First-principles data

GeO2 in I41/amd, on the lattice of TiO2
functional: GW (G₀W₀@PBE)
calculated band gap: 3.34 eV
experiment: unstrained GeO2 (rutile, P42/mnm): band gap 4.68 eV

PbCl2, 2D sheet
functional: HSE03
calculated band gap: 3.80 eV